Calculated properties

OH-terminated amorphous SiO2 (4.1 OH nm⁻²), reaction O-H* + Ru(EtCp)2 → O-Ru(EtCp)* + EtCpH (Ru(EtCp)2 = bis(ethylcyclopentadienyl)ruthenium) at a full inhibitor layer of trimethoxy(propyl)silane (bound by Si(nPr)(OMe)3 + H* → SiC5H13O2* + CH4O; 2.8 per nm²), 10 Pa gas pressure, 1.45 nm² cell by transition-state theory on optB88-vdW//r2SCAN+rVV10 (remark: not checked against measurements; from a constrained structure, not a true saddle; one patch of a glass that a learned potential made; the slab has a lower form; with estimated vibrations) => log10 of the forward rate constant from the adsorbed state (s⁻¹) at 250 °C -54.2